PbGeSi (P3m1) (on the lattice of SnGeSi) was studied in RPBE, where its near-Fermi-level density of states (DOS, window half-width ≈ 0.4 eV) equals 0.180 states/eV per atom.
Hf₃N₇Zr₄ (C2/m, monoclinic) ((100) plane strained biaxially by +3%, remaining dimensions unchanged) was studied in DFT (LDA), where its near-Fermi-level density of states (DOS, window half-width ≈ 0.4 eV) equals 0.323 states/eV per atom, its strain energy equals 40.76 meV/atom and its average in-plane stress (σ_xx + σ_yy)/2 (tensile > 0) equals 17.79 GPa.
Ga₁₂Zr (Fm-3m, cubic) was studied in RPBE, where its near-Fermi-level density of states (DOS, window half-width ≈ 0.4 eV) equals 0.387 states/eV per atom.
Co₄MgNiO₈ (F-43m, cubic) was studied in BLYP, where its near-Fermi-level density of states (DOS, window half-width ≈ 0.4 eV) equals 0.377 states/eV per atom, its spin polarization ratio near the Fermi energy equals -71.53 % and its maximum site-projected spin moment equals 1.234 μB.
Within DFT (PBE), CdCoO₂ (Pmc2₁, orthorhombic) (ferromagnetic) is found to have a near-Fermi-level density of states (DOS, window half-width ≈ 0.4 eV) of 0.392 states/eV per atom, a spin polarization ratio near the Fermi energy of -82.34 % and a maximum site-projected spin moment of 2.530 μB.
Within DFT (PBE), Al₃C₅Nb₃ (P6₃/mmc, hexagonal) (in the unit cell of Hf₃Al₃C₅) is found to have a near-Fermi-level density of states (DOS, window half-width ≈ 0.4 eV) of 0.327 states/eV per atom.
O₅VW (Pmn2₁, orthorhombic) ((001) in-plane biaxial strain of -1.2%) was studied in DFT (PBEsol), where its near-Fermi-level density of states (DOS, window half-width ≈ 0.4 eV) equals 0.279 states/eV per atom, its spin polarization ratio near the Fermi energy equals 66.24 %, its maximum site-projected spin moment equals 0.674 μB, its strain energy equals 3.164 meV/atom and its average in-plane stress (σ_xx + σ_yy)/2 (tensile > 0) equals -3.337 GPa.
Within vdW-DF2, Mo₃NbSe₈ (Pmm2, orthorhombic) ((001) in-plane biaxial strain of -1.5%) (remark: doubtful) is found to have a near-Fermi-level density of states (DOS, window half-width ≈ 0.4 eV) of 0.276 states/eV per atom.
Within DFT (LDA), N₆Nb₅Zr (P-3m1, trigonal) is found to have a near-Fermi-level density of states (DOS, window half-width ≈ 0.4 eV) of 0.458 states/eV per atom.
Within DFT (PBEsol), Cr₂MnP₃ (P-3m1, trigonal) (in the unit cell of Cr₂MnAs₃) (remark: doubtful) is found to have a near-Fermi-level density of states (DOS, window half-width ≈ 0.4 eV) of 0.710 states/eV per atom.
Within DFT (PBE), CHfN₂Zr₂ (C2, monoclinic) is found to have a near-Fermi-level density of states (DOS, window half-width ≈ 0.4 eV) of 0.272 states/eV per atom.
Ir₃NiSi₈ (Pmmm, orthorhombic) was studied in WC, where its near-Fermi-level density of states (DOS, window half-width ≈ 0.4 eV) equals 0.278 states/eV per atom.
Within DFT (PBE), Au3In5Sn3Sb (Amm2) (+1.5% biaxial strain in the (001) plane, other dimensions held) is found to have a near-Fermi-level density of states (DOS, window half-width ≈ 0.4 eV) of 0.437 states/eV per atom.
HfNbO₈Zr₂ (Amm2, orthorhombic) (in the unit cell of HfZr₂GeO₈) was studied in DFT (PBE) (remark: doubtful), where its near-Fermi-level density of states (DOS, window half-width ≈ 0.4 eV) equals 0.300 states/eV per atom.
Within DFT (PBEsol), N₃NbTa₂ (P3, trigonal) (-2.4% strain along the [11-20] axis, no transverse cell relaxation) (remark: doubtful: the average over energy may be far from the value at the Fermi level itself, and can even change the other way) is found to have a near-Fermi-level density of states (DOS, window half-width ≈ 0.4 eV) of 0.121 states/eV per atom.
Within DFT (PBEsol), CoNi₂PdSi₈ (Cm, monoclinic) ((001) in-plane biaxial strain of -0.8%) is found to have a near-Fermi-level density of states (DOS, window half-width ≈ 0.4 eV) of 0.221 states/eV per atom, a strain energy of 1.103 meV/atom and an average in-plane stress (σ_xx + σ_yy)/2 (tensile > 0) of -1.509 GPa.